Computed values

## Ga3SiCP3 (space group Pm)
PBEsol results
incompressibility: 104 GPa